crystal & symmetry & case & theory & result \\
\hline
In$_4$AlN$_5$ (indium aluminum nitride) & I$\bar{4}$m2, no. 119 & - & HSE06 & theoretical energy gap 1.05 eV \\
ScAgCd2 & Fm-3m & +0.8% biaxial strain in the (111) plane & SevenNet-l3i5 (machine-learned potential) & mean atomic volume 20.5 Å3/atom \\
Ge$_3$Si$_6$C & Cm, no. 8 & +1.5% strain applied along the [001] axis & MACE-MPA-0 (machine-learned potential) & softest optical mode frequency at q = 0 (negative if unstable) 97.54 cm^-1 \\
intermetallic TiCoAl & I4mm, no. 107 & -1.5% strain applied along the [001] axis & LDA & mean atomic volume 12.7 Å3/atom \\
Ti$_2$Hf$_2$GeSi & P4mm, no. 99 & - & WC & density of states N(E) averaged over approximately E$_F$ ± 0.2 eV 0.824 states/eV per atom \\
ZnPbO$_3$ (zinc lead oxide) & R32, no. 155 & - & r2SCAN+rVV10 & E$_f$ -1.25 eV atom⁻¹ \\
Ta$_2$HfSi$_6$ (tantalum hafnium silicide) & C222, no. 21 & - & PBEsol & room-temperature resistivity 15.0 μΩ-cm \\
intermetallic PtAu$_2$Zn & I$\bar{4}$m2, no. 119 & - & r2SCAN+rVV10 & mean atomic volume 15.8 Å3/atom \\